Calculated properties

With r²SCAN+rVV10, we obtain for hexagonal TiWS2Te2 (space group P-6m2) a lattice parameter a of 3.441 angstrom, a c-axis lattice parameter of 13.02 angstrom, a crystal density of 6.854 g/cm³ and a mean NN distance of 2.591 angstrom.
With LDA, we obtain for tetragonal K2LiScI2Br4 (space group I4/m) ((110) in-plane biaxial strain of +1.5%) a calculated band gap of 2.72 eV.
With TASK, we obtain for rhombohedral Na2SnTeO6 (space group R-3) a hole eff. mass (directional harmonic avg.) of 2.562 m_0.
Calculations on tetragonal CaLa2AlO (space group P4/mmm) with HSE06 yield a formation energy of -1.37 eV per atom.